First-principles data

Q: What does PBEsol give for K(La) (next to 1 Bi, 3 Sb and 2 Te) in La6BiSb3Te2 (P-1, triclinic) (1 in 18)?
A: The substitution energy E_sub is 1.77 eV.

Task: estimate the LDA result for Re(Cd) in zinc-blende cadmium monosulfide (F-43m, cubic) (1 in 16) (remark: doubtful: it includes the strain energy of another functional's geometry).
Answer: substitution energy E_sub 4.00 eV

Task: estimate the r2SCAN+D4 result for P(N) (site 1 of 3) in a sheet of copper(II) tetracyanidoborate (1 in 8).
Answer: substitution energy E_sub 1.27 eV

Task: estimate the MS1 result for Se(Te) (next to 2 Bi, 3 In and 1 Sb) in In2BiSbTe4 (P2/m, monoclinic) (1 in 16) (remark: doubtful: it includes the strain energy of another functional's geometry).
Answer: substitution energy E_sub -0.14 eV

Task: estimate the PBEsol result for In substituting for Mg (site 3 of 3) in Mg5Pd4Sn (P4/mmm) (1 in 20).
Answer: substitution energy E_sub 0.45 eV

Task: estimate the r2SCAN result for Ta(Y) (site 2 of 2) in yttrium indate (P6_3cm, hexagonal) (1 in 6).
Answer: substitution energy E_sub 4.04 eV

Task: estimate the r2SCAN+D3(BJ) result for Se substituting for O (next to 1 Ge and 1 Si) in GeSiN2O (Pc) (1 in 8) (remark: doubtful: it includes the strain energy of another functional's geometry).
Answer: substitution energy E_sub 5.25 eV

Q: What does MACE-MPA-0 (machine-learned potential) give for Li substituting for Ni in Ni2In3 (P-3m1) (1 in 12)?
A: The substitution energy E_sub is 0.04 eV.